Calculated properties

1. amorphous InGaZnO<sub>4</sub>, O atom (of a hydroxyl; neighbours Zn at 2.04 Å (which has 4 O), Zn at 2.09 Å (5 O), In at 2.15 Å (6 O); H at 0.987 Å; 0.99 Å from the defect) at interstitial H (charge +1; as a hydroxyl; nearest metals Zn at 2.4 Å, Zn at 2.5 Å, Zn at 2.6 Å, In at 2.7 Å and Zn at 2.9 Å): r²SCAN with half a core hole (remark: such values missed their lab check; a learned potential made the glass; includes a lasting rearrangement of the glass) O K-edge onset energy relative to that of the same atom in the defect-free cell 2.15 eV, shift in the center of gravity of the O K-edge absorption relative to the same atom without the defect 1.33 eV
2. gaseous Ga(iPr)3, name: triisopropylgallium: ωB97M-V//ωB97X-D3(BJ) IE_v 8.31 eV
3. gas-phase ion-pair formation e⁻ + SbCl2(OEt) → SbCl(OEt)⁺ + Cl⁻ + e⁻: ωB97M-V//ωB97X-D3(BJ) (remark: not checked against measurements) reaction threshold energy from thermochemistry at 0 K 7.50 eV
4. clean ruthenium (0001) surface, reaction AlCl3 → AlCl2* + Cl*, supercell area of 1.01 nm²: rev-vdW-DF2//r²SCAN+rVV10 (remark: r2SCAN+rVV10 missed its lab check on barriers) activation energy E<sub>a</sub> referenced to the adsorbed state 0.03 eV, transition-state energy referenced to the reactants at infinite separation -2.26 eV
5. reactant complex of the gas-phase ligand exchange Cu(hfac)(vtms) + AlH3 → CuH(vtms) + AlH2(hfac), singlet; hfac: hexafluoroacetylacetonate, vtms: vinyltrimethylsilane, SiC5H12: ωB97X-D3(BJ) r_Al–O (bond formed during the reaction) 3.27 Å, Mayer bond order of the Al–O bond formed in the reaction 0.00
6. ZrN [Fm-3m], Ru substitutional on N: r2SCAN q<sub>Bader</sub>(Ru) -1.88 e, local magnetic moment on Ru 0.0 μB, relaxation volume ΔV<sub>rel</sub> 15.4 Å^3, minimum Ru-Zr distance 2.44 Å
7. alpha-AlF<sub>3</sub> (01-12) slab with one surplus AlF<sub>3</sub> formula unit on the surface, reaction Al(C2H5)* + F* + C2H6(g) → Al(C2H5)2* + HF(g) at the added Al atom (originally bonded to 5 F), cell area 1.92 nm²: rev-vdW-DF2//r²SCAN+rVV10 (remark: not checked against measurements; a state may be metastable) ligand uptake energy (negative = exothermic) 2.27 eV
8. Al(CH3CH(CH2)CH3)(iPr-amd) adsorbed on Al/Ni-terminated NiAl(110), iPr-amd: N,N'-diisopropylacetamidinate: rev-vdW-DF2 longest C-N bond length in the adsorbate 1.50 Å
9. interstitial H in amorphous In-Zn oxide (In:Zn = 5:1), 174-atom sample no. 1: HISS (remark: a learned potential made the glass; the activation energy is too high, to judge by measurements) long-range migration barrier from the lowest-energy site, charge state +1 1.30 eV
10. substitutional defect Ni_Hf in an unsupported 1T-HfS<sub>2</sub> sheet one monolayer thick: HSE06 (remark: such values missed their lab check) ε(−2/−1) − E<sub>v</sub> 1.25 eV, E<sub>c</sub> − ε(−2/−1) 0.93 eV, (-1/-2) charge transition level relative to the vacuum level -5.81 eV
11. aqueous conversion of [VO(H2O2)(O2)2]⁻ (pentagonal pyramidal, singlet, ligand bound by 4 O and 1 OH, protonated at O and coordinated O) to [VO(HO2)2(O2)]⁻ (pentagonal pyramidal, singlet, ligand bound by 4 O and 1 OH, protonated at O and coordinated O), balanced by liquid water; ligand, in any protonation state: peroxide: ωB97M-V/SMD//B3LYP-D4 with 12 explicit outer waters and a learned potential's vibrations (remark: not checked against measurements; unsure by about 10 kJ/mol) standard ΔG at 25 °C 6.0 kJ/mol
12. pair of neutral H and Sc atoms in vacuum, lowest-energy electronic solution found, interaction potential in units of the bare nucleus–nucleus Coulomb energy: scalar-relativistic r²SCAN (remark: not checked against measurements) screening function Φ(R = 1.2 Å) 0.00300, screening function Φ(R = 1.3 Å) -0.00205, screening function Φ(R = 1.4 Å) -0.00616
13. gas-phase electron–CHF<sub>2</sub>Cl collision process yielding the CHF<sub>2</sub>⁺ fragment ion, a neutral Cl atom and 2 free electrons: CCSD(T)//ωB97X-D3(BJ) reaction threshold energy from thermochemistry at 0 K 12.32 eV
14. Al(N(CH3)2)(EtCp) adsorbed on Al/Ir-terminated IrAl(110): rev-vdW-DF2 length of the Al–N bond in the adsorbed state 1.81 Å, length of the C–N bond in the adsorbed state 1.45 Å
15. Pca2₁ HfO<sub>2</sub> with 3.12% Ba on cation sites, compensated by vacancies on 1.56% of O sites, (111) film, ε<sub>xx</sub> = ε<sub>yy</sub> = 0%, single SQS cell (Hf<sub>31</sub>BaO<sub>63</sub>): PBEsol (remark: not checked against measurements) orientationally averaged static dielectric constant, clamped cell 22.6, film k value (static, out-of-plane, fixed strain) 22.8, tr(ε<sub>∞</sub>)/3 5.12, static relative permittivity ε<sub>r</sub> along the long axis a at constant strain 20.4, ε<sub>22</sub>(0), electronic plus ionic, at fixed strain 24.1, static relative permittivity ε<sub>r</sub> along the polar c-axis at constant strain 23.2
16. beta-Si<sub>3</sub>N<sub>4</sub>, O at an interstitial site paired with Si on the N site, minimum-energy configuration at every charge state: DD-r²SCAN (remark: not checked against measurements) minimum eigenvalue of the elastic dipole tensor P(q = -3), electron chemical potential at the VBM (positive for a defect that expands the host) -3.5 eV, intermediate principal value of the force dipole tensor (elastic dipole, positive for dilation of the crystal) in the -3 charge state, E<sub>F</sub> at the valence band top 25.9 eV, largest elastic dipole eigenvalue at charge -3, Fermi energy at the valence-band maximum (positive if the lattice expands) 30.3 eV
17. Na3Hg2 [P42/mnm], r2SCAN structure: r²SCAN with spin–orbit coupling + Boltzmann transport with a constant mean free path (remark: not checked against measurements) transverse ordinary magnetoresistance Δρ/ρ<sub>0</sub> (three-axis mean, B × mean free path = 100 T·nm) 4.4 %, transverse ordinary magnetoresistance Δρ/ρ<sub>0</sub> (three-axis mean, B × mean free path = 1000 T·nm) 84 %, three-axis-averaged longitudinal orbital magnetoresistance at Bλ = 100 T·nm 2.2 %, three-axis-averaged longitudinal orbital magnetoresistance at Bλ = 1000 T·nm 28 %
18. WSi2 [I4/mmm], Ag migration by the vacancy mechanism, on W's site, paired with a vacancy of W, rich limits set by the pure elements or spontaneous vacancies, ignoring other compounds: optB86b-vdW on r²SCAN geometries (remark: the same calculation in r2SCAN missed its lab check; may not be converged with the cell's size; an upper bound; diffusion in real samples may be far faster) E<sub>a</sub> for diffusion, equilibrium c<sub>v</sub>, W-rich 9.20 eV, E<sub>a</sub> for diffusion, equilibrium c<sub>v</sub>, Si-rich 8.28 eV
19. the intermediate in the aqueous cleavage of the Si-C bond of Si(OH)3-CH2SiH3 (a cluster model of SiC or SiCO) by OH⁻, 3 further explicit waters, etchant at 1 mol/L, associative path; at this point: adduct: B3LYP-D4/C-PCM Si–C_LG distance (LG: leaving group) 1.890 Å
20. wurtzite AlN with Gd on 33.3% of the cation sites, (0001) film at -3% biaxial strain, one quasi-random Al32Gd16N48 cell: r²SCAN+rVV10 mean net Bader charge of Al 2.48 e, mean net Bader charge of Gd 1.84 e, mean net Bader charge of N -2.27 e
21. adatom on Cu(111), added Cu atom (originally bonded to 3 Cu) carrying 1 acac, cell area 1.37 nm²: r²SCAN+rVV10 net Bader charge on the Cu atom 0.48 e, Σq_Bader over the ligands -0.68 e, Cu atom outward displacement 0.01 Å, shortest surface bond of the Cu atom 2.37 Å, residual coordination number of the Cu atom to the surface 3
22. gas-phase dissociative ionization e⁻ + AlH2(vinyl) → AlH(vinyl) + H⁺ + 2 e⁻: B2GP-PLYP-D3(BJ)//ωB97X-D3(BJ) (remark: not checked against measurements) reaction threshold energy from thermochemistry at 0 K 17.12 eV
23. NiSi [Pnma], unsupported 1.34-nm-thick nanosheet with (010) faces, made, 8 monolayers, 300 K, transport along [100]: PBEsol on rescaled r²SCAN geometries (remark: not checked against measurements) Sharvin conductance per unit width with E<sub>F</sub> shifted by -0.2 eV 8.38 G₀/nm, Sharvin conductance per unit width with E<sub>F</sub> shifted by -0.1 eV 9.22 G₀/nm, Sharvin conductance per unit width with E<sub>F</sub> shifted by +0.1 eV 10.8 G₀/nm, Sharvin conductance per unit width with E<sub>F</sub> shifted by +0.2 eV 10.7 G₀/nm
24. reaction Ti(NH2)CpCl3* → TiCp(NH)Cl3* + H* on N/Ti-terminated TiN(100): RPBE//rev-vdW-DF2 forward activation barrier from the adsorbed reactant 1.50 eV